First-principles data

WC predicts that cubic SrRuO3 in #221 has an average DOS within approximately ±0.2 eV of the Fermi level of 0.583 states/eV per atom and a spin polarization near the Fermi level of 9.05 %. PBEsol gives InGaAl2N4 in #111 ((001) plane strained biaxially by +1%) a mean atomic volume of 11.9 Å^3/atom. PBEsol predicts that CaCoNiP2 in #119 has an average DOS within approximately ±0.2 eV of the Fermi level of 0.710 states/eV per atom, a spin polarization near the Fermi level of -29.07 % and a maximum spin magnetic moment on a single atom of 0.511 μ_B. LDA predicts that Hf6C5N in #12 has a ρ_calc of 13.39 g cm⁻³, a mean nearest-neighbor separation of 2.277 Å, an a-axis length of 5.583 Å, a cell parameter along the b axis of 9.668 Å, a unit-cell parameter c of 5.582 Å and a β (conventional cell) of 109.5 degrees. PBEsol gives Hg2STe in P3m1 (on the lattice of Cd2STe) (remark: doubtful) a C44 of 6.75 GPa, a polycrystalline Poisson's ratio ν (Hill average) of 0.426, a speed of sound (longitudinal, polycrystalline) of 2.833 km/s, a S-wave velocity of the polycrystalline material of 1.014 km/s and a Debye temperature (elastic) of 111.3 K. In the lab, unstrained CrTe (P63/mmc) shows a saturation moment per atom of 1.2 μB (extrapolated to 0 K). PBE predicts that NiAs-type CrTe in #194 ((0001) plane strained biaxially by +1%) (remark: not the ground state) has a net spin moment of 0.00 μB/atom. PBE+D3(BJ) predicts that WVS4 in #187 has an average DOS within approximately ±0.2 eV of the Fermi level of 0.307 states/eV per atom, a spin polarization near the Fermi level of -36.99 % and a maximum spin magnetic moment on a single atom of 0.691 μ_B. PBEsol gives Sc2InAlN4 in #119 ((100) plane strained biaxially by -0.8%) (remark: without LO-TO splitting) a top zone-centre optical mode of 628 cm-1.